Calculated properties

DFT (LDA) gives a (110) superlattice of rock-salt MgO and BeO (2 and 2 cation planes in turn, stress-free) (remark: not checked against measurements; the rock-salt cell is probably only metastable) an energy relative to 0.5 rock-salt MgO + 0.5 wurtzite BeO of 456.3 meV per formula unit.